formula; symmetry; functional; result
Mg₂SnTa₂O₈; No. 15; r2SCAN meta-GGA; "electrons per atom (filled shells, O 2p) 5.0; band centre from the valence band top (filled shells, O 2p) -3.71 eV"
ZrAsP; No. 62; r2SCAN meta-GGA; "electrons per atom (filled shells, Zr 4d) 3.0; electrons per atom (filled shells, As 4s) 1.6; band centre from the Fermi level (filled shells, As 4s) -11.70 eV; electrons per atom (filled shells, As 4p) 3.3; electrons per atom (filled shells, P 3p) 3.7; band centre from the Fermi level (filled shells, P 3p) -3.29 eV"
TaNi₂Te₂Se; No. 11; r²SCAN+rVV10; "electrons per atom (filled shells, Te 5p) 4.2; band centre from the Fermi level (filled shells, Te 5p) -3.50 eV; electrons per atom (filled shells, Se 4p) 4.4; band centre from the Fermi level (filled shells, Se 4p) -4.04 eV"
ordered CsMg₀.₅Cd₀.₅Bi; No. 115; r²SCAN+rVV10; "electrons per atom (filled shells, Bi 6p) 4.7; band centre from the valence band top (filled shells, Bi 6p) -1.68 eV"
Sc₉In₂Ga; No. 123; r2SCAN meta-GGA; "electrons per atom (filled shells, Sc 3d) 1.8; band centre from the Fermi level (filled shells, Sc 3d) -1.08 eV; electrons per atom (filled shells, In 5s) 1.2; band centre from the Fermi level (filled shells, In 5s) -5.91 eV; electrons per atom (filled shells, In 5p) 2.9; band centre from the Fermi level (filled shells, In 5p) -1.93 eV"
Y₃Au₃Al₈; No. 12; r2SCAN meta-GGA; "electrons per atom (filled shells, Y 4d) 2.3; band centre from the Fermi level (filled shells, Y 4d) -2.47 eV; electrons per atom (filled shells, Au 5d) 9.5; band centre from the Fermi level (filled shells, Au 5d) -5.82 eV; electrons per atom (filled shells, Al 3p) 2.3; band centre from the Fermi level (filled shells, Al 3p) -3.59 eV"
Y₂NiIr₃Si₄; No. 115; r2SCAN meta-GGA; "electrons per atom (filled shells, Si 3p) 2.8; band centre from the Fermi level (filled shells, Si 3p) -4.16 eV"
Zr₁₁Sb₁₈; No. 122; r2SCAN meta-GGA; "electrons per atom (filled shells, Zr 4d) 3.2; band centre from the Fermi level (filled shells, Zr 4d) -2.40 eV; electrons per atom (filled shells, Sb 5s) 1.6; band centre from the Fermi level (filled shells, Sb 5s) -9.74 eV; electrons per atom (filled shells, Sb 5p) 3.4; band centre from the Fermi level (filled shells, Sb 5p) -3.27 eV"
Li₄CaAs₂; No. 166; r2SCAN meta-GGA; "electrons per atom (filled shells, As 4s) 1.7; band centre from the valence band top (filled shells, As 4s) -9.78 eV; electrons per atom (filled shells, As 4p) 5.0; band centre from the valence band top (filled shells, As 4p) -1.66 eV"
CsClO2; Cmcm; r2SCAN meta-GGA; "electrons per atom (filled shells, Cs 5p) 6.0; band centre from the valence band top (filled shells, Cs 5p) -7.84 eV; electrons per atom (filled shells, Cl 3p) 3.5; band centre from the valence band top (filled shells, Cl 3p) -6.09 eV; electrons per atom (filled shells, O 2p) 4.7; band centre from the valence band top (filled shells, O 2p) -3.67 eV"
SrCu3Al5; Cmcm; r2SCAN meta-GGA; "electrons per atom (filled shells, Cu 3d) 9.7; band centre from the Fermi level (filled shells, Cu 3d) -3.88 eV; electrons per atom (filled shells, Al 3p) 2.5; band centre from the Fermi level (filled shells, Al 3p) -3.48 eV"
VPd₆Ag₃; No. 11; r2SCAN meta-GGA; "electrons per atom (filled shells, V 3d) 3.6; band centre from the Fermi level (filled shells, V 3d) -2.25 eV; electrons per atom (filled shells, Pd 4d) 9.4; band centre from the Fermi level (filled shells, Pd 4d) -2.65 eV; electrons per atom (filled shells, Ag 4d) 9.8; band centre from the Fermi level (filled shells, Ag 4d) -4.38 eV"
CAs₂O₅; No. 1; r²SCAN+rVV10; "electrons per atom (filled shells, C 2p) 1.4; band centre from the valence band top (filled shells, C 2p) -6.56 eV; electrons per atom (filled shells, As 4s) 1.5; band centre from the valence band top (filled shells, As 4s) -7.08 eV; electrons per atom (filled shells, As 4p) 1.7; band centre from the valence band top (filled shells, As 4p) -4.15 eV"
YNi₃Sn₂; No. 189; r2SCAN meta-GGA; "electrons per atom (filled shells, Y 4d) 2.1; band centre from the Fermi level (filled shells, Y 4d) -2.65 eV; electrons per atom (filled shells, Ni 3d) 8.9; band centre from the Fermi level (filled shells, Ni 3d) -1.87 eV; electrons per atom (filled shells, Sn 5s) 1.4; band centre from the Fermi level (filled shells, Sn 5s) -8.28 eV"
K₂BiInS₄; No. 10; r²SCAN+rVV10; "electrons per atom (filled shells, K 3p) 6.0; band centre from the valence band top (filled shells, K 3p) -13.34 eV; electrons per atom (filled shells, Bi 6s) 2.0; band centre from the valence band top (filled shells, Bi 6s) -9.44 eV; electrons per atom (filled shells, Bi 6p) 2.1; electrons per atom (filled shells, In 5s) 0.9"
Sc₆Co₂Bi; No. 71; r2SCAN meta-GGA; "electrons per atom (filled shells, Sc 3d) 1.9; band centre from the Fermi level (filled shells, Sc 3d) -1.57 eV; electrons per atom (filled shells, Co 3d) 8.0; band centre from the Fermi level (filled shells, Co 3d) -1.88 eV; electrons per atom (filled shells, Bi 6s) 1.7; band centre from the Fermi level (filled shells, Bi 6s) -11.92 eV"
La₂WN₄; No. 70; r2SCAN meta-GGA; "electrons per atom (filled shells, N 2p) 4.0; band centre from the valence band top (filled shells, N 2p) -1.94 eV"
ordered CaZnGe₀.₅Si₀.₅; No. 187; r2SCAN meta-GGA; "electrons per atom (filled shells, Zn 3d) 10; band centre from the Fermi level (filled shells, Zn 3d) -7.95 eV; electrons per atom (filled shells, Ge 4s) 1.7; band centre from the Fermi level (filled shells, Ge 4s) -8.89 eV; electrons per atom (filled shells, Ge 4p) 4.3; band centre from the Fermi level (filled shells, Ge 4p) -2.53 eV"
Pb2TeO5; C2/c; r2SCAN meta-GGA; "electrons per atom (filled shells, Te 5p) 1.3; band centre from the valence band top (filled shells, Te 5p) -5.58 eV; electrons per atom (filled shells, O 2p) 5.0; band centre from the valence band top (filled shells, O 2p) -2.68 eV"
Ba₅In₂Al₂IrO₁₃Cl; No. 194; r2SCAN meta-GGA; "electrons per atom (filled shells, Cl 3p) 5.7; band centre from the valence band top (filled shells, Cl 3p) -2.78 eV"
Ca₂HgSb; No. 38; r²SCAN+rVV10; "electrons per atom (filled shells, Hg 5d) 9.9; band centre from the Fermi level (filled shells, Hg 5d) -7.84 eV; electrons per atom (filled shells, Sb 5s) 1.8; band centre from the Fermi level (filled shells, Sb 5s) -9.51 eV; electrons per atom (filled shells, Sb 5p) 4.9; band centre from the Fermi level (filled shells, Sb 5p) -2.39 eV"
La₂Ni₃AuSb₄; No. 115; r2SCAN meta-GGA; "electrons per atom (filled shells, Au 5d) 9.6; band centre from the Fermi level (filled shells, Au 5d) -5.59 eV; electrons per atom (filled shells, Sb 5s) 1.6; band centre from the Fermi level (filled shells, Sb 5s) -10.13 eV; electrons per atom (filled shells, Sb 5p) 3.6; band centre from the Fermi level (filled shells, Sb 5p) -3.84 eV"
SrSnIrO6; P-31c; r2SCAN meta-GGA; "electrons per atom (filled shells, Sn 5s) 0.7; band centre from the valence band top (filled shells, Sn 5s) -6.34 eV; electrons per atom (filled shells, Sn 5p) 0.8; band centre from the valence band top (filled shells, Sn 5p) -4.28 eV; electrons per atom (filled shells, Ir 5d) 6.0; band centre from the valence band top (filled shells, Ir 5d) -4.81 eV"
Rb2AuAsS4; P21/m; r²SCAN+rVV10; "electrons per atom (filled shells, As 4p) 2.8; electrons per atom (filled shells, S 3p) 4.7; band centre from the valence band top (filled shells, S 3p) -2.27 eV"